DFT results

RuZr$_6$O [P-1]; DFT-r2SCAN; mean Bader basin volume (Zr): 18.9 Å³; mean Bader basin volume (Ru): 29.5 Å³; mean Bader basin volume (O): 10.5 Å³